Crystal	Space group	System	Functional	Remark	Result
aqueous conversion of [Hg(C3H2O4)(OH)(H2O)2]⁻ (seesaw, singlet, ligand bound by 1 carboxyl O) to [Hg(C3H3O4)(OH)2]⁻ (T-shaped, singlet, ligand bound by 1 carboxyl O, protonated at carboxyl O)	-	balanced by liquid water; ligand, in any protonation state: malonate	ωB97M-V/SMD//B3LYP-D4 with 12 explicit outer waters and a learned potential's vibrations	not checked against measurements; unsure by about 10 kJ/mol; a structure keeps a stray imaginary mode	Gibbs energy change under standard-state conditions at 25 °C 7.0 kJ mol⁻¹
cubic trivanadium silicide (V3Si)	No. 223	V randomly substituted for Si, Si-site fraction 25%, overall site fraction 6.2/100	DFT (PBEsol)	-	typical nearest-neighbor distance d(Si–Si) 4.00 Å; typical nearest-neighbor distance from Si to V 2.59 Å; typical nearest-neighbor distance d(V–V) 2.32 Å
reaction HfH(NH2)CpCl* → Hf(NH2)CpCl* + H* on Hf/N-terminated HfN(100)	-	-	optB88-vdW//rev-vdW-DF2	this method puts whole depositions too far uphill	reaction energy for separately adsorbed reactants and products 0.72 eV
atomic H coadsorbed with 5.0 preadsorbed I atoms per nm² on Rh(111)	-	periodic surface cell of 1.01 square nanometres	optB88-vdW//rev-vdW-DF2	the same calculation in rev-vdW-DF2 missed its lab check on clean surfaces	E_f [reference species: H2(g)] -0.28 eV; change in adsorption energy relative to the clean surface (positive = weaker binding) 0.18 eV
m-zirconium dioxide	-	N interstitial, total spin moment of 0 μB in the -1 charge state and 1 μB in the -2 charge state	HISS	a lower electronic state was found; one charge is never the lowest (negative U); such values missed their lab check	vertical defect-to-conduction-band transition energy, initial charge -2 4.55 eV
Si2H6* + Cl* → SiH3SiH2* + HCl* step on Si-terminated Mo3Si(110) bearing a Cl precoverage of 8.9 atoms per nm²	-	periodic surface cell of 1.35 square nanometres	optB88-vdW//rev-vdW-DF2	not checked against measurements; an adsorbed state may be short-lived; the layer rearranges into a higher form than its reference, and a lower one may exist	reaction energy for separately adsorbed reactants and products 0.54 eV
H_i near the o-Hf0.5Zr0.5O2(100)/a-Al2O3 interface	-	0.2 Å into the orthorhombic Hf0.5Zr0.5O2 from interface 2, bonded to 1 O at charge +1, bonded to 1 Al at charge -1, Fermi level at the VBM of orthorhombic Hf0.5Zr0.5O2, against H2 molecules	HISS	one site in one model; its depth differs with its charge; not checked against measurements	formation energy (q = -1) 5.29 eV
amorphous indium zinc oxide with an atomic In:Zn ratio of 5:1	-	In atom (bonded to 5 O and 1 H; to 6 O without the defect; 2.13 Å from the defect) at an O vacancy holding one H (charge +1; as H on metal; the missing O was bonded to 2 In and 2 Zn; nearest metals Zn at 1.9 Å, In at 2.2 Å, In at 2.3 Å, Zn at 2.7 Å and In at 3.8 Å)	r2SCAN meta-GGA	such values missed their lab check, which had only other elements; a learned potential made the glass; the sign means little, as η is near 1	indium-115 quadrupolar coupling C_Q 222 MHz; quadrupolar asymmetry 0.99